Calculations on SiGe [P3m1, trigonal] with GFN1-xTB (tight binding) yield a theoretical gap between filled and empty levels of 0.153 eV.
With PBE+D3(BJ), we obtain for the (010) surface of InGa2AlP4 [Cm] (7.9 Å film) an electron affinity of 4.06 eV.
With PET-OMAD-S (machine-learned potential), we obtain for neutral Mo on the Ta site (Mo_Ta) in TaV4Mo [F-43m, cubic] (24-atom host supercell, chemical potentials taken from the elemental phases) a formation energy of 0.39 eV.
With PBE, we obtain for SnSi4CGe4 [Cm, monoclinic] a density of states within about 0.4 eV of the Fermi level of 0.107 states/eV per atom.